DFT results

Ir3Te5Se (Cm, no. 8), +1.6% biaxial strain in the (010) plane by LAK => D(E) averaged from about 0.2 eV below to about 0.2 eV above E_F 0.192 states/eV per atom, strain energy 6.564 meV atom⁻¹, direction-averaged in-plane stress σ_ip (positive for tension) 2.638 GPa
Cu2SeTe (P-6m2, no. 187), -1.6% uniaxial strain along [0001] by LDA => D(E) averaged from about 0.2 eV below to about 0.2 eV above E_F 0.538 states/eV per atom, ⟨v_F⟩ 6.868 10⁵ m/s